HfZrTi2Nb4Ge4 [No. 38] was studied in DFT-PBEsol, where its formation energy equals -0.63 eV per atom.